Simulation summary

Compound; Space group; Case; Functional; Remark; Result
hafnium niobium sulfide (HfNb3S8); #164; 2D form, 1 layer; PBE+D3(BJ); -; density of states within about 0.2 eV of the Fermi energy 0.415 states/eV per atom
hafnium nickel silicide (HfNiSi2); #31; (100) surface, 3.8 Å film; GGA-PBEsol; -; density of states within about 0.2 eV of the Fermi energy 0.413 states/eV per atom
intermetallic NiIn2(101); #140; 4.2 Å film; r²SCAN; doubtful; density of states within about 0.2 eV of the Fermi energy 0.789 states/eV per atom
TiSi2; -; (001) film, about 9 Å thick, with Hf for the outermost Ti; GGA-PBE; -; density of states within about 0.2 eV of the Fermi energy 0.586 states/eV per atom
Pt2Mo-type Ni2V(010); -; 8.8 Å film; GGA-PBEsol; -; density of states within about 0.2 eV of the Fermi energy 1.261 states/eV per atom
In(111); #229; 20.4 Å film; GGA-PBEsol; doubtful; density of states within about 0.2 eV of the Fermi energy 0.445 states/eV per atom
intermetallic Ni2Ga3(0001); #164; 9.9 Å film; GGA-PBEsol; -; density of states within about 0.2 eV of the Fermi energy 0.376 states/eV per atom
iron selenide (FeSe); #129; -; DFT-LDA; doubtful; "density of states within about 0.2 eV of the Fermi energy 0.747 states/eV per atom; mean Fermi velocity ⟨vF⟩ 2.502 10⁵ m/s"
TiTaGe2Si2; F222; -; r²SCAN; -; density of states within about 0.2 eV of the Fermi energy 0.263 states/eV per atom
Pt5NiSi3; Amm2; (010) surface, 11.3 Å film; r²SCAN; -; density of states within about 0.2 eV of the Fermi energy 0.250 states/eV per atom
europium tin nitride (EuSnN2); #156; (11-20) surface, 3.8 Å film; GGA-PBE; doubtful; "density of states within about 0.2 eV of the Fermi energy 1.147 states/eV per atom; spin polarization near EF 77.16 %"
B1 LuS(001); -; 21.2 Å film; GGA-PBEsol; doubtful: the k-mesh, or the interpolation on it, may be too coarse; density of states within about 0.2 eV of the Fermi energy 0.377 states/eV per atom
TiW2; C2/m; (110) surface, 7.8 Å film; GGA-PBE; -; density of states within about 0.2 eV of the Fermi energy 1.118 states/eV per atom
Co(111); #225; 4.1 Å film; PW91; -; "density of states within about 0.2 eV of the Fermi energy 0.807 states/eV per atom; spin polarization near EF -60.01 %; largest atomic spin magnetic moment 1.750 μB"
intermetallic Fe4Co(10-11); #166; 8.3 Å film; GGA-PBEsol; doubtful; density of states within about 0.2 eV of the Fermi energy 2.131 states/eV per atom
L10 NiPd(110); #123; 7.5 Å film; r²SCAN; -; "density of states within about 0.2 eV of the Fermi energy 1.186 states/eV per atom; spin polarization near EF -78.50 %; largest atomic spin magnetic moment 1.077 μB"
intermetallic TiMo5(100); #10; 11.0 Å film; WC; -; density of states within about 0.2 eV of the Fermi energy 0.914 states/eV per atom
intermetallic In4Sn(010); #12; 3.6 Å film; DFT-LDA; doubtful; density of states within about 0.2 eV of the Fermi energy 0.404 states/eV per atom
platinum telluride (PtTe); #166; 2D form, 2 layers; PBE+D3(BJ); -; density of states within about 0.2 eV of the Fermi energy 0.467 states/eV per atom
AsBGa2Sb2(100); #44; 5.9 Å film; PBE+D3(BJ); -; density of states within about 0.2 eV of the Fermi energy 0.236 states/eV per atom
CoGeNiSi(010); #26; 11.7 Å film; GGA-PBEsol; -; density of states within about 0.2 eV of the Fermi energy 0.361 states/eV per atom
LaAlGe; -; (110) film, about 8 Å thick, with Ga for the outermost Al; DFT-LDA; -; density of states within about 0.2 eV of the Fermi energy 0.457 states/eV per atom
bct Sn; I4/mmm; (110) surface, 15.1 Å film; GGA-PBEsol; -; density of states within about 0.2 eV of the Fermi energy 0.524 states/eV per atom
tantalum germanide (TaGe2); #70; (001) surface, 4.4 Å film; GGA-PBE; -; density of states within about 0.2 eV of the Fermi energy 0.562 states/eV per atom
hcp Ni; P63/mmc; (0001) surface, 12.1 Å film; vdW-DF-C09; -; "density of states within about 0.2 eV of the Fermi energy 1.985 states/eV per atom; spin polarization near EF -82.80 %; largest atomic spin magnetic moment 0.661 μB"
hafnium zirconium titanium selenide (HfZrTiSe6); #146; 2D form, 2 layers; rev-vdW-DF2; doubtful; density of states within about 0.2 eV of the Fermi energy 0.106 states/eV per atom
Ba2PtAuAs2; P-6m2; (11-20) surface, 8.9 Å film; r²SCAN; -; density of states within about 0.2 eV of the Fermi energy 0.563 states/eV per atom
intermetallic ScAg2; -; thin film exposing the (100) face, about 7 Å thick, with Hg for the outermost Ag; PBE+SOC; -; density of states within about 0.2 eV of the Fermi energy 0.760 states/eV per atom
L12 TiZn3(111); -; 17.8 Å film; optB86b-vdW; -; density of states within about 0.2 eV of the Fermi energy 0.778 states/eV per atom
tantalum carbide (TaC); #216; (110) surface, 5.1 Å film; WC; doubtful; density of states within about 0.2 eV of the Fermi energy 0.274 states/eV per atom
HfNiGeSi; Pmn21; (100) surface, 7.8 Å film; GGA-PBEsol; -; density of states within about 0.2 eV of the Fermi energy 0.446 states/eV per atom
theta-Al2Cu(100); -; 15.2 Å film; r²SCAN; -; density of states within about 0.2 eV of the Fermi energy 0.346 states/eV per atom